## SbGaSe2Te (Cm)
rev-vdW-DF2 results
energy of formation: -0.3 eV per atom

## FePtNi (P3m1), +0.8% (11-20) biaxial strain
EAM (force field) results
energy relative to the unstrained cell: 1.182 meV/atom
mean in-plane stress, positive in tension: 1.940 GPa

## Li6MgF8 (Fm-3m), +1% (110) biaxial strain
PBEsol results
mean electron mass: 0.74 electron masses

## TiO2 (Fd-3m), +1.5% (001) biaxial strain
PBE results
mean electronic relative permittivity: 3.182
long-wavelength refractive index (mean over directions): 1.784
birefringence (extraordinary less ordinary index): -0.039
lab value: unstrained TiO2 (phase not stated): refractive index 2.584 (single crystal), size of the birefringence 0.287 (single crystal); unstrained TiO2 (rutile, P42/mnm): electronic permittivity 7